{"formula": "TaVMoWO11", "sg": "R3m", "xc": "PBE+D3(BJ)", "volume [Å³ per atom]": 15}
{"formula": "TiWTa4Al18", "sg": "Cmmm", "xc": "r2SCAN", "density of states within about 0.4 eV of the Fermi level [states/eV per atom]": 0.185, "energy of mixing from TiTa2Al9 and WTa2Al9 in the Fmmm structure [meV/atom]": -8.357}
{"formula": "Ga₂AlNAs₂(010) surface", "sg": "Imm2, no. 44", "case": "3.8 Å film", "xc": "PBE", "theoretical smallest direct gap [eV]": 0.734}
{"formula": "ordered Si₀.₅Ge₀.₅", "sg": "P6̄m2, no. 187", "case": "gallium-for-silicon substitution (next to 4 Si), 1 in 36", "xc": "PBE", "remark": "doubtful", "substitution energy [eV]": 0.0}
{"formula": "BeFeNiSi", "sg": "F4̄3m, no. 216", "xc": "PBE", "remark": "doubtful: it includes the strain energy of another functional's geometry", "formation energy [eV per atom]": -0.5}
{"formula": "Mg₃Zn₃SSe₅(010) surface", "sg": "Cm, no. 8", "case": "12.3 Å film", "xc": "PET-MAD-S 1.6 (machine-learned potential)", "surface energy [J/m²]": 0.5}
{"formula": "rutile RuO₂", "case": "neutral oxygen interstitial, 24-atom cell", "xc": "PBEsol", "density of states within about 0.4 eV of the Fermi level [states/eV per atom]": 0.628}
{"formula": "ZrSiC₂(112̄0) surface", "sg": "P6₃mc, no. 186", "case": "8.2 Å film", "xc": "PBEsol", "ionization potential [eV]": 3.7}
{"formula": "Y₃In₂Al₂GaN₈", "sg": "Cm, no. 8", "xc": "PET-OMAD-S (machine-learned potential)", "volume [Å³ per atom]": 12}
{"formula": "face-centered cubic Pd(111) surface", "case": "20.5 Å film", "xc": "EAM (force field)", "surface energy [J/m²]": 1.2, "experiment": "Pd (fcc, Fm-3m): mean surface energy = 2.1 J/m²"}
{"formula": "MoCo₂B₄", "case": "(001)-oriented film, about 12 Å thick, with Ru for the outermost Co", "xc": "r2SCAN", "theoretical band gap [eV]": 0.0}
{"formula": "ordered Al₀.₅Ga₀.₅Cl₃", "sg": "C2, no. 5", "case": "nanosheet, 1 layer", "xc": "PBE0@PBE", "electron affinity [eV]": 3.2}
{"formula": "NbSnS4", "sg": "P-3m1", "case": "Br substituting for S (next to 3 Nb), 1 in 16", "xc": "LAK", "density of states within about 0.4 eV of the Fermi level [states/eV per atom]": 0.279}
{"formula": "MnTe2", "sg": "Fd-3m", "case": "(001) surface, 8.2 Å film", "xc": "PBE", "net magnetic moment [μB per atom]": 1.0}
{"formula": "C49 HfGe₂", "case": "bismuth-for-germanium substitution (6-fold site), 25% Bi", "xc": "PBEsol", "lattice constant a [Å]": 3.870, "lattice constant b [Å]": 15.98, "lattice constant c [Å]": 3.865, "mean distance from the doped site to its 6 nearest neighbours [Å]": 2.972, "change in volume per atom [%]": 14.00}
{"formula": "CsRb4Ca2As3", "sg": "I4/mmm", "xc": "AM05", "energy of mixing from Rb5Ca2As3 and Cs5Ca2As3 in the I4/mmm structure [meV/atom]": 1.109}